Calculated properties

hybrid DFT (HSE06) predicts that the (110) surface of Zr2Pt2GaBi (space group I-42d) (4.5 Å film) (remark: doubtful: it includes the strain energy of another functional's geometry) has an E_surf of 1.61 J/m^2.
DFT-PBEsol gives neutral antisite germanium on the nitrogen sublattice (Ge_N) in Ta3GeN (space group Cmcm, No. 63) (30-atom cell, from the pure elements) a formation energy E_f of 5.63 eV.